- δ-TaN (Fm-3m), dilute As solute: r²SCAN volume change per As atom substituting for N 14.2 Å^3